When Ti2MoGe6 (space group C222) is calculated with r2SCAN meta-GGA, the unit cell dimension a is 4.891 Å, the lattice parameter b is 8.488 Å, the cell parameter along the c axis is 6.709 Å, the mass density is 7.482 g/cc, the mean nearest-neighbour distance is 2.635 Å and the shortest interatomic contact is 2.629 Å.
When ScAlNb2O8 (space group Cm) is calculated with r2SCAN meta-GGA, the unit cell dimension a is 12.50 Å, the lattice parameter b is 3.840 Å and the cell parameter along the c axis is 6.675 Å.
We ran r2SCAN meta-GGA on a (10-10)-oriented Ca2Ag surface (space group P-62m) (14.1 Å thick) and found that its E_surf is 0.6 J m-2.
When a (110)-oriented Sr2IrGe surface (space group Amm2) (9.5 Å thick) is calculated with r2SCAN meta-GGA, the E_surf is 0.8 J m-2.
We ran SG4 on a (11-20)-oriented Pb2SnS2Te surface (space group P-3m1) (4.3 Å thick) and found that its E_surf is 0.2 J m-2.
We ran RS-DDH on a neutral Sn vacancy in Cs2SnSb2 (space group C2/c) (30-atom cell) and found that its calculated widest gap in the density of states around E_F is 1.007 eV and its calculated highest occupied to lowest unoccupied eigenvalue gap is 1.007 eV.
We ran vdW-DF2 on a neutral vanadium-on-Li antisite defect in Li2BaMnV2O8 (space group P-3) (42-atom simulation cell) and found that its net spin magnetic moment per cell is 19 μ_B and its largest atomic spin magnetic moment is 4.398 μ_B.
We ran SevenNet-l3i5 (machine-learned potential) on Ti2Sn3S6Se4 (space group C2/m) (remark: doubtful: it includes the strain energy of another functional's geometry) and found that its enthalpy of formation is -0.7 eV per atom.
We ran DD-PBE0 on the neutral O vacancy in Ba2CePtO6 (space group Fm-3m) (40-atom simulation cell) and found that its calculated widest gap in the density of states around E_F is 2.669 eV and its calculated highest occupied to lowest unoccupied eigenvalue gap is 2.669 eV.
When the (10-10) surface of CrIr2Pd (space group R-3m) (7.7 Å film) is calculated with DFT (PBEsol), the density of states within about 0.2 eV of the Fermi energy is 1.030 states/eV per atom.
When a Cu atom occupying a Pt lattice site in cesium tetrachloroplatinate(II) (space group P4/mmm) (on 1 of 4 sublattice sites) is calculated with HSE06 hybrid DFT, the calculated widest gap in the density of states around E_F is 2.535 eV, the calculated highest occupied to lowest unoccupied eigenvalue gap is 2.535 eV, the net spin magnetic moment per cell is 1 μ_B and the largest atomic spin magnetic moment is 0.625 μ_B.
When a neutral native Sr interstitial in SrPdF6 (space group R-3) (32-atom simulation cell) is calculated with r2SCAN meta-GGA, the greatest distance moved by any host atom is 0.996 Å.
When In2Al2PAs3 (space group Cmm2) is calculated with r2SCAN meta-GGA, the direction-averaged hole mass m_h (harmonic mean) is 0.204 m0, the Hill-averaged shear modulus G_H is 37.55 GPa, the E_VRH is 95.54 GPa, the Poisson's ratio (Voigt–Reuss–Hill average) is 0.272, the estimated Vickers hardness (empirical correlation) is 5.670 GPa and the longitudinal sound velocity v_l (polycrystalline) is 5.155 km s⁻¹.
We ran HISS+SOC on a (10-11)-oriented SrOs2O6 surface (space group P-31m) (10.2 Å thick) and found that its calculated band gap is 0.3 eV.
We ran r2SCAN+D3(BJ)-ATM on a neutral Mg-on-Zr antisite defect (site 5 of 5) in Mg3HfZr12 (space group P4/mmm) (relative to the pure elements, supercell of 32 atoms) and found that its formation enthalpy is 0.4 eV.
When a (010)-oriented β-NaFeO2-type cadmium germanium nitride surface (13.7 Å thick) is calculated with DFT (PBEsol), the conduction band minimum below the vacuum level is 4.9 eV.